gaseous Mn(EtCp), name: (ethylcyclopentadienyl)manganese | binary-encounter-Bethe (BEB) theory on G0W0 levels//ωB97X-D3(BJ) (remark: not checked against measurements) | total electron-impact ionization cross section at 50 eV 20.7 Å² | total electron-impact ionization cross section at 70 eV 21.7 Å² | total electron-impact ionization cross section at 100 eV 21.1 Å² | total electron-impact ionization cross section at 200 eV 16.9 Å² | total electron-impact ionization cross section at 500 eV 10.0 Å² | total electron-impact ionization cross section at 1000 eV 6.14 Å²
gaseous nacnac, name: the neutral radical of the N,N'-dimethyl-2,4-pentanediiminato ligand | binary-encounter-Bethe (BEB) theory on G0W0 levels//ωB97X-D3(BJ) (remark: not checked against measurements) | total electron-impact ionization cross section at 50 eV 22.1 Å² | total electron-impact ionization cross section at 70 eV 23.4 Å² | total electron-impact ionization cross section at 100 eV 22.8 Å² | total electron-impact ionization cross section at 200 eV 18.1 Å² | total electron-impact ionization cross section at 500 eV 10.6 Å² | total electron-impact ionization cross section at 1000 eV 6.42 Å²
gaseous Mo(NtBu), name: (tert-butylimido)molybdenum | binary-encounter-Bethe (BEB) theory on G0W0 levels//ωB97X-D3(BJ) (remark: not checked against measurements; a ground state's spin is unsure) | total electron-impact ionization cross section at 50 eV 20.6 Å² | total electron-impact ionization cross section at 70 eV 21.1 Å² | total electron-impact ionization cross section at 100 eV 20.2 Å² | total electron-impact ionization cross section at 200 eV 15.7 Å² | total electron-impact ionization cross section at 500 eV 9.07 Å² | total electron-impact ionization cross section at 1000 eV 5.47 Å²
gaseous Au(CNMe), name: (methyl isocyanide)gold | binary-encounter-Bethe (BEB) theory on G0W0 levels//ωB97X-D3(BJ) (remark: not checked against measurements) | total electron-impact ionization cross section at 50 eV 13.9 Å² | total electron-impact ionization cross section at 70 eV 14.4 Å² | total electron-impact ionization cross section at 100 eV 14.0 Å² | total electron-impact ionization cross section at 200 eV 11.3 Å² | total electron-impact ionization cross section at 500 eV 6.71 Å² | total electron-impact ionization cross section at 1000 eV 4.10 Å²
gaseous RuH(PF3)2, name: hydridobis(trifluorophosphine)ruthenium | binary-encounter-Bethe (BEB) theory on G0W0 levels//ωB97X-D3(BJ) (remark: not checked against measurements) | total electron-impact ionization cross section at 50 eV 16.3 Å² | total electron-impact ionization cross section at 70 eV 18.3 Å² | total electron-impact ionization cross section at 100 eV 18.9 Å² | total electron-impact ionization cross section at 200 eV 16.4 Å² | total electron-impact ionization cross section at 500 eV 10.5 Å² | total electron-impact ionization cross section at 1000 eV 6.57 Å²
gaseous RhCp(PMe3), name: (cyclopentadienyl)(trimethylphosphine)rhodium | binary-encounter-Bethe (BEB) theory on G0W0 levels//ωB97X-D3(BJ) (remark: not checked against measurements; a ground state's spin is unsure) | total electron-impact ionization cross section at 50 eV 34.0 Å² | total electron-impact ionization cross section at 70 eV 35.2 Å² | total electron-impact ionization cross section at 100 eV 33.8 Å² | total electron-impact ionization cross section at 200 eV 26.4 Å² | total electron-impact ionization cross section at 500 eV 15.3 Å² | total electron-impact ionization cross section at 1000 eV 9.23 Å²
gaseous CoCp(CO)(SMe2), name: carbonyl(cyclopentadienyl)(dimethyl sulfide)cobalt | binary-encounter-Bethe (BEB) theory on Hartree-Fock orbitals with an ωB97M-V threshold (remark: not checked against measurements; its ionization threshold is unsure; a ground state's spin is unsure) | total electron-impact ionization cross section at 50 eV 22.9 Å² | total electron-impact ionization cross section at 70 eV 24.9 Å² | total electron-impact ionization cross section at 100 eV 24.9 Å² | total electron-impact ionization cross section at 200 eV 20.7 Å² | total electron-impact ionization cross section at 500 eV 12.7 Å² | total electron-impact ionization cross section at 1000 eV 7.85 Å²
gaseous Ru(CO)(tBu-dad), name: carbonyl(1,4-di-tert-butyl-1,4-diazabutadiene)ruthenium | binary-encounter-Bethe (BEB) theory on Hartree-Fock orbitals with an ωB97M-V threshold (remark: not checked against measurements; a ground state's spin is unsure) | total electron-impact ionization cross section at 50 eV 34.6 Å² | total electron-impact ionization cross section at 70 eV 37.0 Å² | total electron-impact ionization cross section at 100 eV 36.5 Å² | total electron-impact ionization cross section at 200 eV 29.4 Å² | total electron-impact ionization cross section at 500 eV 17.5 Å² | total electron-impact ionization cross section at 1000 eV 10.7 Å²
gaseous Al(SiH3)Cl, name: chloro(silyl)aluminium | binary-encounter-Bethe (BEB) theory on G0W0 levels//ωB97X-D3(BJ) (remark: not checked against measurements) | total electron-impact ionization cross section at 50 eV 11.9 Å² | total electron-impact ionization cross section at 70 eV 11.7 Å² | total electron-impact ionization cross section at 100 eV 10.8 Å² | total electron-impact ionization cross section at 200 eV 7.85 Å² | total electron-impact ionization cross section at 500 eV 4.31 Å² | total electron-impact ionization cross section at 1000 eV 2.54 Å²
gaseous CaH, name: calcium monohydride | binary-encounter-Bethe (BEB) theory on G0W0 levels//ωB97X-D3(BJ) (remark: not checked against measurements) | total electron-impact ionization cross section at 50 eV 6.22 Å² | total electron-impact ionization cross section at 70 eV 5.51 Å² | total electron-impact ionization cross section at 100 eV 4.63 Å² | total electron-impact ionization cross section at 200 eV 3.02 Å² | total electron-impact ionization cross section at 500 eV 1.53 Å² | total electron-impact ionization cross section at 1000 eV 0.875 Å²
gaseous Fe(CO)3(py), name: tricarbonyl(pyridine)iron | binary-encounter-Bethe (BEB) theory on Hartree-Fock orbitals with an ωB97M-V threshold (remark: not checked against measurements) | total electron-impact ionization cross section at 50 eV 19.2 Å² | total electron-impact ionization cross section at 70 eV 21.4 Å² | total electron-impact ionization cross section at 100 eV 21.7 Å² | total electron-impact ionization cross section at 200 eV 18.5 Å² | total electron-impact ionization cross section at 500 eV 11.5 Å² | total electron-impact ionization cross section at 1000 eV 7.19 Å²
gaseous Mo(C2Me2)(CO)4, name: (2-butyne)tetracarbonylmolybdenum | binary-encounter-Bethe (BEB) theory on G0W0 levels//ωB97X-D3(BJ) (remark: not checked against measurements) | total electron-impact ionization cross section at 50 eV 26.4 Å² | total electron-impact ionization cross section at 70 eV 28.4 Å² | total electron-impact ionization cross section at 100 eV 28.1 Å² | total electron-impact ionization cross section at 200 eV 23.0 Å² | total electron-impact ionization cross section at 500 eV 13.8 Å² | total electron-impact ionization cross section at 1000 eV 8.47 Å²